* CaIr₂SiGe (space group P4/nmm), neutral Ir-on-Ge antisite defect, 30 atoms per supercell: r2SCAN meta-GGA average DOS within approximately ±0.4 eV of the Fermi level 0.387 states/eV per atom
* HfZrSnSe₆, two-dimensional structure: HISS calculated occupied-unoccupied gap 1.137 eV
* Pd₃Te₂ (110) (space group Cmcm), thickness t = 11.1 Å: r2SCAN meta-GGA (remark: doubtful) average DOS within approximately ±0.2 eV of the Fermi level 0.480 states/eV per atom
* ZrIn₂Ga (space group P4/mmm), Nb dopant on a Zr site, 1 in every 8 substituted: r2SCAN meta-GGA average DOS within approximately ±0.4 eV of the Fermi level 0.413 states/eV per atom
* Y₄Ga₂SnGe₃ (space group Cm): HSE06 hybrid DFT calculated energy band gap 0.00 eV
* Mo₂SeTe₃ (space group Cm), two-dimensional structure, 3 monolayers: DFT-LDA calculated energy band gap 0.68 eV
* Ba₂ScAsO₆ (space group Fm3̄m), S dopant on an O site, 1 in every 24 substituted: DD-r2SCANH calculated widest band gap in the vicinity of the Fermi level 4.399 eV, calculated occupied-unoccupied gap 4.399 eV
* Mg2ZnN2 (space group C2/m), neutral Mg-on-Zn antisite, 40-atom cell, from the pure elements: DFT (PBEsol) formation energy -0.85 eV
* TaNiP (space group Pnma): mBEEF (remark: doubtful: it includes the strain energy of another functional's geometry) ΔH_f -0.72 eV/atom
* Cs₃GaF₆ (112̄0) (space group R3̄), thickness t = 13.4 Å: DFT (PBEsol) CBM depth below vacuum 1.47 eV
* MnFe₈Co₃Ni₄ (space group P4mm): HISS average DOS within approximately ±0.4 eV of the Fermi level 0.413 states/eV per atom, electron spin polarization in an energy window around E_F -50.34 %, maximum site-projected spin moment 3.174 μB
* Cu₄Al (010) (space group P2₁/m), thickness t = 8.3 Å: DFT (PBEsol) calculated energy band gap 0.00 eV
* CaTa₃O₈ (space group Cm): mBEEF average DOS within approximately ±0.4 eV of the Fermi level 0.242 states/eV per atom
* L12 PtCu₃, Ca dopant on a Pt site, 1 in every 8 substituted: BEEF-vdW (remark: doubtful: it includes the strain energy of another functional's geometry) ΔE_sub 0.96 eV
* Hf₄NiSi (space group P4/mcc): DFT (PBEsol) ΔH_f -0.54 eV/atom
* Ag₅Cu₄ (space group P3̄m1): EAM (force field) VRH shear modulus G 41.23 GPa, isotropic Young's modulus in the Voigt–Reuss–Hill (VRH) scheme 111.9 GPa, second-order elastic constant C11 216.7 GPa, second-order elastic constant C12 108.3 GPa, second-order elastic constant C13 85.21 GPa, second-order elastic constant C33 191.9 GPa